Simulation summary

When tetragonal Nb4Zr4Si8Sb4Se3S (space group P4mm, No. 99) is calculated with r²SCAN, the volume is 18.3 Å³ per atom. When monoclinic CdAg2GeTe3Se (space group Cm, No. 8) is calculated with r2SCAN+rVV10, the volume is 30.1 Å³ per atom. When orthorhombic Mg3S2O12Se (space group Cmcm, No. 63) is calculated with r²SCAN, the volume is 11.4 Å³ per atom. When tetragonal Ga11ZnHf4 (space group P4mm, No. 99) is calculated with r²SCAN, the volume is 16.6 Å³ per atom.